Calculated properties

r2SCAN+rVV10 predicts that ClF$_3$ adsorbate on non-crystalline Al$_2$O$_3$ with an areal density of 7.2 OH groups per nm² (coverage 0.90 × 10¹⁴ cm⁻², molecular state) (remark: one small patch, and a learned potential made the glass; the surface is metastable, as it has a lower form; at best metastable, as a reacted form is lower in r2SCAN+rVV10) has a deformation energy of the surface of 0.55 eV, a deformation energy of the adsorbate of 0.40 eV, an interaction energy of the deformed adsorbate and surface of -2.22 eV, a nonlocal dispersion term of the adsorption energy of -0.30 eV, a zero-point energy change on adsorption of 0.02 eV and a highest harmonic wavenumber of the adsorbate of 631 cm-1.